First-principles data

| Crystal | Symmetry | System | Method | Computed Kane energy at the minimum direct band gap [eV] |
|---|---|---|---|---|
| chalcopyrite ZnSiAs2 | - | - | r2SCAN meta-GGA | 0.00 |
| Ag2WO4 | #58 | gap: HSE06, wavelength: 589, thickness: 500 | r2SCAN meta-GGA | 0.00 |
| Mg2RuH6 | #225 | - | r2SCAN meta-GGA | 0.00 |
| CsMnH3 | #166 | - | r2SCAN meta-GGA | 0.00 |